Computed values

At the r2SCAN level, BeH3Li in Pnma, orthorhombic shows a ΔE_f of -0.2 eV/atom.
At the r2SCAN level, Mg2TcO4 in Imma shows a ΔE_f of -2.4 eV/atom.
At the r2SCAN level, Al11Ti5 in I-4m2, tetragonal shows a ΔE_f of -0.5 eV/atom.
At the r2SCAN level, O6WY2 in P2/c, monoclinic shows a ΔE_f of -3.3 eV/atom. Experiment gives O6WY2 (P2/c) a formation enthalpy of -2929 kJ/mol.